DFT results

DFT (PBEsol) run on NbHfCN (space group P6̄m2, #187) finished: lattice parameter a = 3.103 Å, unit cell dimension c = 10.76 Å
PBE+D3(BJ) run on Zn₂PI (space group R3m, #160) finished: lattice parameter a = 4.044 Å, unit cell dimension c = 21.30 Å, volumetric mass density = 4.768 g/cc, average nearest-neighbor distance = 2.403 Å, average spacing between adjacent layers = 7.099 Å
DFT (r2SCAN) run on HfWC (space group P3m1), B substituting for C, 1 in 9 finished: lattice parameter a = 3.113 Å, unit cell dimension c = 5.025 Å, average distance from the dopant site to its 6 nearest neighbors = 2.231 Å, relative variation of the volume per atom = 0.593 %
rev-vdW-DF2 run on SnNbS₂Se₂ (space group P3m1, #156), Fe substitutional on Nb, substituted fraction x = 1/4 (remark: doubtful) finished: lattice parameter a = 3.599 Å, unit cell dimension c = 12.05 Å, average distance from the dopant site to its 6 nearest neighbors = 2.440 Å, relative variation of the volume per atom = -0.901 %
PBE+D3(BJ) run on Sb₄SSeTe₄ (space group Pm, #6) finished: lattice parameter a = 7.219 Å, cell parameter along the b axis = 4.166 Å, unit cell dimension c = 9.972 Å, volumetric mass density = 6.320 g/cc, average nearest-neighbor distance = 2.898 Å, angle β between the conventional lattice vectors a and c = 103.8 deg
DFT (PBE) run on ordered PtSi₀.₇₅Ge₀.₂₅ (space group Pm, #6), Bi substitutional on Si (site 3 of 3), -3% biaxial strain in the (001) plane (indexed on the ordered cell), 16.7% Bi doping finished: lattice parameter a = 5.543 Å, cell parameter along the b axis = 3.539 Å, unit cell dimension c = 7.158 Å, average distance from the dopant site to its 8 nearest neighbors = 3.019 Å, relative variation of the volume per atom = 14.21 %
DFT-LDA run on WSe2, sheet finished: lattice parameter a = 3.247 Å, vertical height h between the lowest and highest atoms = 3.330 Å
DFT (PBEsol) run on Ga2GeSiO7 (space group Cm) finished: lattice parameter a = 6.161 Å, cell parameter along the b axis = 8.247 Å, unit cell dimension c = 4.842 Å, volumetric mass density = 4.896 g/cc, average nearest-neighbor distance = 1.733 Å, angle β between the conventional lattice vectors a and c = 103.8 deg